ordered CuIn0.75Al0.25O2 (No. 10) (+1% uniaxial strain along [001]) was studied in PBEsol, where its mean electron mass equals 0.49 electron masses.
ordered MgS0.5Se0.5 (No. 123) was studied in WC, where its mean electron mass equals 0.31 electron masses.
C8PbSi7 (No. 160) was studied in GFN1-xTB (tight binding), where its mean electron mass equals 0.75 electron masses.
Within mBJ, wurtz-stannite CdLi2S4Sn (+3% biaxial strain in the (010) plane) is found to have a mean electron mass of 0.40 electron masses.
Within PBEsol, Sc3GaO6 (R3) (+3% biaxial strain in the (11-20) plane) is found to have a mean electron mass of 1.64 electron masses.
Within PBEsol, ordered In0.5Ga0.5N (No. 8) (-2.25% biaxial strain in the (010) plane, other dimensions held) is found to have a mean electron mass of 0.09 electron masses.
ordered PbZr0.5Ti0.5O3 (No. 25) was studied in LDA (remark: doubtful), where its mean electron mass equals 1.02 electron masses.
Within r2SCAN+rVV10, ordered In0.125Ga0.875Se (No. 156) (+1.2% shear strain between [1-100] and [0001]) is found to have a mean electron mass of 0.14 electron masses.
B2 BrCs was studied in LDA, where its mean electron mass equals 0.30 electron masses.
HO2Sc (No. 205) was studied in PBEsol (remark: doubtful), where its mean electron mass equals 1.29 electron masses.
Within LDA, F3LiZn (No. 62) is found to have a mean electron mass of 0.51 electron masses.
ordered InP0.5As0.5 (No. 31) was studied in revPBE+D3(BJ) (remark: doubtful: the gap is so narrow that the bands may be inverted), where its mean electron mass equals 0.03 electron masses.
Within PBEsol, AlPO4 (I-4) is found to have a mean electron mass of 0.57 electron masses.
Within PBEsol, Ca2O6SnTi (No. 123) (on the lattice of Pb2TiSnO6) (remark: doubtful) is found to have a mean electron mass of 0.66 electron masses.
H7ReSr3 (No. 194) (-1.5% uniaxial strain along [0001]) was studied in AM05, where its mean electron mass equals 0.91 electron masses.
Within PBE, TiGeO4 (Pmmm) (on the lattice of SnGeO4) is found to have a mean electron mass of 0.26 electron masses.